Computed values

formula  symmetry  measured  theory  remark  result
Tl2SnF6  #164  -  DFT-PBEsol  -  density 7.04 g/cm3
Ti3InH  #221  -  DFT-r2SCAN  -  mean atomic volume 14.4 Å³/atom
NdNi2As2  P4/nmm  -  r2SCAN, from the Fermi surface  -  average plasma frequency 3.90 eV
RbAuO2  Cmcm  density = 6.2 g/cm³ (KCuO2 type, X-ray diffraction)  r2SCAN+rVV10  -  density 6.34 g/cm3; cohesion energy 3.48 eV per atom
Ra2SiO4  #62  -  DFT-r2SCAN  -  E_form -3.16 eV per atom
SrCaZr2O6  #105  -  DFT-r2SCAN  -  mean atomic volume 13.4 Å³/atom
K2PbH2S3  P1  -  DD-RSH-CAM with spin-orbit coupling  -  calculated difference between the lowest direct and fundamental band gaps (E_dir − Eg) in DD-RSH-CAM 0.07 eV
Ta3N4  Amm2  -  r2SCAN, from the optical spectrum  -  conduction-electron plasma energy 3.13 eV
ZrNbAs  #62  -  DFT-r2SCAN  -  density 7.85 g/cm3; cohesion energy 5.99 eV per atom; N(EF) 0.464 per eV per atom
Sn2NBr  #15  -  r2SCAN with independent particles and optB86b-vdW's gap, where absorption reaches 1 per μm  by direct transitions alone, 1.08 eV above the indirect gap  optical absorption edge taken at α = 1 μm⁻¹ 1.27 eV
Hg3P2Cl2  C2/m  -  r2SCAN+rVV10  -  density 5.96 g/cm3; decomposition energy ΔEd (compound minus competing phases) 98 meV/atom; cohesion energy 2.08 eV per atom
wurtz-stannite Cu2CdSiS4  -  -  r2SCAN, averaged at 300 K  -  avg. mh* 1.17 m_0
RbCu3Br2Cl2  #5  -  DFT-r2SCAN  -  mean refractive index change per unit pressure 68.57 10⁻³ per GPa; largest longitudinal-mode acousto-optic figure of merit 122.87 10⁻¹⁵ s³/kg; largest Brillouin scattering figure of merit n⁷p²/ρv 1004.2 10⁻⁹ m² s/kg
TaWS4  #6  -  rev-vdW-DF2  -  E_form -1.00 eV per atom
Zn(NH3)CN2  #19  -  G0W0 with spin-orbit coupling  -  calculated band gap Eg 5.63 eV
NaZn2AlTe4  #82  -  DFT-r2SCAN  -  mean atomic volume 31.2 Å³/atom